Computed values

DyCoTl (Pnma)
functional: DFT-PBE
lattice constant a: 7.383 angstrom
unit-cell parameter b: 4.783 angstrom
c lattice constant: 7.150 angstrom

GeSiCSn (P3m1)
functional: DFT-PBE
lattice constant a: 3.357 angstrom
c lattice constant: 15.13 angstrom
density ρ: 5.204 g/cm^3
average distance from each atom to its closest neighbor: 2.219 angstrom

MoFeSn (P63/mmc)
functional: DFT-PBEsol
lattice constant a: 4.463 angstrom
c lattice constant: 5.319 angstrom
density ρ: 9.791 g/cm^3
average distance from each atom to its closest neighbor: 2.604 angstrom
minimum first-shell distance around Mo: 2.659 angstrom
maximum distance from Mo to its first-shell neighbors: 2.900 angstrom

rutile tin dioxide, uniaxial strain ε = +2% along [001]
functional: DFT-PBEsol
lattice constant a: 4.739 angstrom
c lattice constant: 3.281 angstrom
density ρ: 6.794 g/cm^3
average distance from each atom to its closest neighbor: 2.057 angstrom
minimum first-shell distance around Sn: 2.057 angstrom
maximum distance from Sn to its first-shell neighbors: 2.089 angstrom
experiment: unstrained SnO2 (tetragonal, P42/mnm): a = 4.761, c = 3.201 Å (polycrystal, minority phase in sintered SnTe pellet, powder XRD Rietveld), density = 6950 kg/m³ (293 K)

MgZnGe$_2$O$_4$ (Pm), Pm ordering, 58% unlike pairs
functional: DFT (r2SCAN)
lattice constant a: 5.391 angstrom
unit-cell parameter b: 3.001 angstrom
c lattice constant: 6.825 angstrom
density ρ: 4.547 g/cm^3
average distance from each atom to its closest neighbor: 1.920 angstrom

Na$_6$ZnS$_4$ (P6$_3$mc)
functional: DFT (r2SCAN)
lattice constant a: 8.879 angstrom
c lattice constant: 6.857 angstrom
density ρ: 2.352 g/cm^3
average distance from each atom to its closest neighbor: 2.580 angstrom

TiFe3B4 (Cmcm)
functional: DFT-PBE
lattice constant a: 2.888 angstrom
unit-cell parameter b: 10.63 angstrom
c lattice constant: 8.976 angstrom

olivine-type MgCoSiO$_4$
functional: PBE+U
lattice constant a: 10.28 angstrom
unit-cell parameter b: 6.075 angstrom
c lattice constant: 4.814 angstrom

Ge$_4$SSe$_3$ (Pmm2), at p = 6 GPa
functional: rev-vdW-DF2
lattice constant a: 3.868 angstrom
unit-cell parameter b: 3.857 angstrom
c lattice constant: 10.57 angstrom
density ρ: 5.889 g/cm^3
average distance from each atom to its closest neighbor: 2.494 angstrom
minimum first-shell distance around Ge: 2.381 angstrom

NbReS$_2$Se$_2$ (P$\bar{6}$m2), uniaxial strain ε = -1% along [1$\bar{1}$00]
functional: r2SCAN+D3(BJ)
lattice constant a: 3.330 angstrom
c lattice constant: 12.29 angstrom
density ρ: 6.992 g/cm^3
average distance from each atom to its closest neighbor: 2.483 angstrom
minimum first-shell distance around Re: 2.399 angstrom
maximum distance from Re to its first-shell neighbors: 2.406 angstrom

BC$_2$N (Pmm2)
functional: DFT-PBEsol
lattice constant a: 2.524 angstrom
unit-cell parameter b: 2.549 angstrom
c lattice constant: 3.625 angstrom
density ρ: 3.478 g/cm^3
average distance from each atom to its closest neighbor: 1.543 angstrom

ZrTi$_3$Si$_4$ (Pm), +1% (001) biaxial strain
functional: DFT (r2SCAN)
lattice constant a: 5.136 angstrom
unit-cell parameter b: 3.711 angstrom
c lattice constant: 6.599 angstrom
density ρ: 4.584 g/cm^3
average distance from each atom to its closest neighbor: 2.520 angstrom
minimum first-shell distance around Ti: 2.575 angstrom